First-principles data

Task: estimate the transition-state theory on r2SCAN+rVV10 result for a lone Fe ad-atom on Cu(110) (remark: this method missed its lab check on barriers; the adatom is metastable, as it's lower once it enters or rearranges the surface; a lower route may have been missed; the prefactor is assumed, and may be tenfold off).
Answer: exchange frequency per pathway with a surface atom at 25 °C 200000 s⁻¹, exchange frequency per pathway with a surface atom at 100 °C 5.5e+06 s⁻¹, exchange frequency per pathway with a surface atom at 250 °C 2.4e+08 s⁻¹ and exchange frequency per pathway with a surface atom at 400 °C 2e+09 s⁻¹

Task: estimate the transition-state theory on r2SCAN+rVV10 result for a single Mn adatom on Al(100) (remark: this method missed its lab check on barriers; the prefactor is assumed, and may be tenfold off).
Answer: exchange frequency per pathway with a surface atom at 25 °C 5.1e+07 s⁻¹, exchange frequency per pathway with a surface atom at 100 °C 5.3e+08 s⁻¹, exchange frequency per pathway with a surface atom at 250 °C 7.8e+09 s⁻¹ and exchange frequency per pathway with a surface atom at 400 °C 3.5e+10 s⁻¹

Q: What does transition-state theory on r2SCAN+rVV10 give for a lone Ni ad-atom on Pt(100) (remark: this method missed its lab check on barriers; the prefactor is assumed, and may be tenfold off)?
A: The exchange frequency per pathway with a surface atom at 25 °C is 22 s⁻¹, the exchange frequency per pathway with a surface atom at 100 °C is 4100 s⁻¹, the exchange frequency per pathway with a surface atom at 250 °C is 1.5e+06 s⁻¹ and the exchange frequency per pathway with a surface atom at 400 °C is 4.1e+07 s⁻¹.

Q: What does transition-state theory on PBEsol give for a single Os adatom on Rh(110) (remark: the same calculation in r2SCAN+rVV10 missed its lab check on barriers; functionals disagree on its spin; the prefactor is assumed, and may be tenfold off)?
A: The exchange frequency per pathway with a surface atom at 25 °C is 11 s⁻¹, the exchange frequency per pathway with a surface atom at 100 °C is 1900 s⁻¹, the exchange frequency per pathway with a surface atom at 250 °C is 680000 s⁻¹ and the exchange frequency per pathway with a surface atom at 400 °C is 1.8e+07 s⁻¹.